Crystal & Symmetry & System & Theory & Remark & Formation energy [eV] \\
\hline
Cr2CeCSi2 & P4/mmm & V(Cr)^0 center, pure-element reservoirs, 24-atom supercell & HSE06 & doubtful: it includes the strain energy of another functional's geometry & 1.44 \\
ScYSe2 & P4/mmm & Y(i)^0 center, pure-element reservoirs, 32-atom supercell & LDA & doubtful: it includes the strain energy of another functional's geometry & 1.78 \\
PtTiS2Se2 & Pm & Pt(Se)^0 center (next to 1 Pt and 2 Ti), pure-element reservoirs, 24-atom supercell & rVV10 & - & 1.27 \\
NbTa5As3P3 & P3m1 & O(i)^0 center, pure-element reservoirs, 36-atom supercell & MACE-MPA-0 (machine-learned potential) & - & -1.46 \\
Mg2HgZn2Te5 & Imm2 & neutral Zn-on-Mg antisite, 30-atom cell, from the pure elements & PBEsol & - & 0.89 \\
VW3S7Se & Pm & neutral vanadium-on-W antisite (next to 4 S and 2 Se), pure-element reservoirs, 24-atom supercell & TM & doubtful: it includes the strain energy of another functional's geometry & -0.09 \\
Ga3In4Sb7 & Cm & V(Ga)^0 center (site 1 of 3), pure-element reservoirs, 42-atom supercell & MACE-MPA-0 (machine-learned potential) & - & 1.58 \\
Al5AsSb4 & Imm2 & V(Sb)^0 center (site 1 of 2), pure-element reservoirs, 50-atom supercell & r2SCAN+D3(BJ)-ATM & doubtful: it includes the strain energy of another functional's geometry & 4.00 \\
NiSrSi2 & R3m & Si(i)^0 center, pure-element reservoirs, 32-atom supercell & PBEsol & - & 1.25 \\
W3Ti & Fm-3m & Ti(W)^0 center (next to 8 W), 32-atom cell, W-rich growth conditions & PBEsol & - & 0.93 \\
rock-salt SnAs & Fm-3m & neutral H interstitial, 32-atom cell, Sn-rich & r2SCAN & doubtful & 0.97 \\
MoW2NbS8 & Pmm2 & V(W)^0 center (site 1 of 2), pure-element reservoirs, 24-atom supercell & r2SCAN+rVV10 & doubtful: it includes the strain energy of another functional's geometry & 6.53 \\
MnCa2SbO6 & C2/m & Mn(Ca)^0 center, pure-element reservoirs, 40-atom supercell & PBEsol & not the ground state & 4.54 \\
Cs3CdBr5 & I4/mcm & neutral Cs vacancy (10-fold site), 36-atom cell, from the pure elements & PET-OMat-S (machine-learned potential) & - & 3.72 \\
Ti2Hf3Se9Te & P3m1 & H(i)^0 center, pure-element reservoirs, 45-atom supercell & SG4 & doubtful: it includes the strain energy of another functional's geometry & 0.60 \\
NbTi2HfN4 & P4mm & Ti(Nb)^0 center, pure-element reservoirs, 32-atom supercell & r2SCAN+SOC & - & -1.65 \\
AlZn3 & P4/mmm & V(Zn)^0 center (next to 4 Al and 8 Zn), 32-atom cell, Al-rich growth conditions & MACE-MPA-0 (machine-learned potential) & - & 0.27 \\
GaZn3Au4Ba2 & P-4m2 & V(Zn)^0 center (5-fold site), pure-element reservoirs, 30-atom supercell & PET-MAD-S 1.6 (machine-learned potential) & - & 0.73 \\
VAlSrO5 & C2/c & v(O)^0 center (3-fold site), pure-element reservoirs, 32-atom supercell & HSE06 & - & 2.91 \\
Mo2C & Pnnm & neutral Mo vacancy, 24-atom cell, Mo-rich & r2SCAN & - & 2.59 \\
Mo2WNb & Fm-3m & V(Nb)^0 center, pure-element reservoirs, 32-atom supercell & MACE-MPA-0 (machine-learned potential) & - & 3.79 \\
CuMoTiZr & F-43m & Cu(Zr)^0 center, pure-element reservoirs, 32-atom supercell & SevenNet-0 (machine-learned potential) & - & 0.74 \\
Al3Ru5Ta2 & P-1 & V(Ru)^0 center (site 2 of 3), pure-element reservoirs, 30-atom supercell & r2SCAN+SOC & doubtful: it includes the strain energy of another functional's geometry & 2.82 \\
Sr2Rh4AgSn3 & P-4m2 & neutral Ar interstitial, 30-atom cell, from the pure elements & PET-MAD-S 1.6 (machine-learned potential) & - & 4.55 \\
SrAs & P-6m2 & He(i)^0 center, 32-atom cell, As-rich growth conditions & r2SCAN+D3(BJ) & - & 0.37 \\
Be2SeTe & P-4m2 & O(i)^0 center, pure-element reservoirs, 32-atom supercell & r2SCAN & - & -0.91 \\
In8P5As3 & P3m1 & V(In)^0 center (site 2 of 8), pure-element reservoirs, 48-atom supercell & r2SCAN & - & 3.93 \\
Sn2ZrHf2Se10 & P-1 & V(Se)^0 center (next to 1 Sn and 2 Zr), pure-element reservoirs, 30-atom supercell & PET-MAD-S 1.6 (machine-learned potential) & doubtful: it includes the strain energy of another functional's geometry & 1.90 \\
Al4Ni5Zr & P4/mmm & V(Zr)^0 center, pure-element reservoirs, 40-atom supercell & r2SCAN & - & 2.36 \\
CdSr2O3 & Imm2 & V(Cd)^0 center, pure-element reservoirs, 30-atom supercell & r2SCAN & - & 3.91 \\
Pb4S3Se & P2/m & neutral Se vacancy, 32-atom cell, from the pure elements & rev-vdW-DF2 & doubtful: it includes the strain energy of another functional's geometry & 2.09 \\
MgCaF4 & C2/c & V(Ca)^0 center, pure-element reservoirs, 24-atom supercell & r2SCAN & - & 14.62 \\